HSE06 run on HfTi2Al4 (I4/mmm) (remark: doubtful: it includes the strain energy of another functional's geometry) finished: formation energy = -0.44 eV/atom
PET-MAD-S 1.6 (machine-learned potential) run on Pd4Ge (Cmmm) finished: volume = 15.8 Å³/atom
optPBE-vdW run on TaNb2VN4(11-20) surface (P3m1), 7.2 Å slab (remark: doubtful: it includes the strain energy of another functional's geometry) finished: surface energy = 3.03 J/m2
HISS run on V2CrMn(110) surface (Fm-3m), 4.0 Å slab (remark: doubtful: it includes the strain energy of another functional's geometry) finished: surface energy = 3.72 J/m2
OFR2 run on Zr5NiSb3 (P63/mcm), Sc substituting for Zr (ScZr) (8-fold site), on 1 of 20 sublattice sites finished: density of states within about 0.4 eV of the Fermi level = 0.672 states/eV per atom
SevenNet-l3i5 (machine-learned potential) run on Hf7ZrN6 (Pm), neutral N vacancy (site 5 of 6), 28-atom cell, from the pure elements finished: formation energy = 3.20 eV
HSE06 run on La2Ni3P4 (P-4m2), neutral P-site vacancy (VP) (3-fold site), 36-atom supercell finished: density of states within about 0.4 eV of the Fermi level = 0.291 states/eV per atom
r²SCAN run on Ag2Cu7(100) surface (C2/m), 5.2 Å slab finished: density of states within about 0.2 eV of the Fermi level = 0.315 states/eV per atom
TM run on Ni2ZrGe2(100) surface (P4/nmm), 7.6 Å slab finished: density of states within about 0.2 eV of the Fermi level = 0.716 states/eV per atom
PBEsol run on LaYGa2Al2 (P-3m1), (11-20) surface, 4.3 Å film finished: calculated band gap = 0.00 eV
r2SCAN+SOC run on TiCoSi (P-62m), Cd substituting for Ti (CdTi), on 1 of 9 sublattice sites (remark: doubtful: it includes the strain energy of another functional's geometry) finished: substitution energy = 3.09 eV
vdW-DF2 run on PtAg3 (P-6m2), Pd substituting for Pt (PdPt), on 1 of 9 sublattice sites finished: density of states within about 0.4 eV of the Fermi level = 0.335 states/eV per atom
r2SCAN+D3(BJ) run on VTe5 (Cmcm), freestanding sheet, 1L (remark: doubtful: the k-mesh, or the interpolation on it, may be too coarse) finished: work function = 4.46 eV
SevenNet-0 (machine-learned potential) run on Zr3C2S (P63/mmc), N substituting for C (NC), on 1 of 16 sublattice sites finished: substitution energy = -1.43 eV
r²SCAN run on Ca3N2 (R-3c), Ag substituting for Ca, 1 in 18 finished: substitution energy = 3.23 eV
HSE06 run on HfMo2Ga2, (100)-oriented slab, about 10 Å thick, orientation given in the ordered crystal's axes, with indium in place of the outermost gallium finished: work function = 4.33 eV